Calculated properties

formula	space group	system	method	remark	electron effective mass [m_0]
B4BiAsSb2	Amm2	-	vdW-DF2	doubtful: the gap is so narrow that the bands may be inverted	0.18
SnCd2Pb2Se5	P-1	-	SG4	-	0.29
TaNi2ScO6	R3	-	DFT-PBEsol	doubtful	3.59
SnCa3O5	I4/mcm	-	DFT (r2SCAN)	-	0.42
AuAgGeO2	C2/c	lattice parameters set to AgAuSnO2 values	mBJ	-	1.62
n-decane (C10H22)	-	pressure: 2 GPa	r2SCAN+D3(BJ)	-	0.75
trirutile-type Ta2MgO6	-	-1.5% [110] uniaxial strain	DFT-PBEsol	-	1.37
WOBr4	I4	(001) in-plane biaxial strain of -1.5%	DFT (LDA)	doubtful	0.57
C2H6Cd	P21/c	applied [010]–[100] shear of +6.75%	HSE06+D3	-	0.92
orthorhombic SrSnO3	Pnma	+1.8% shear strain between [001] and [010]	r2SCAN+D3(BJ)-ATM	-	0.36
Be2Si2BiAs3	C2	-	DFT (r2SCAN)	-	0.29
O3-CrLiO2	-	+1.6% [0001] uniaxial strain	DFT-PBEsol	not the ground state	1.17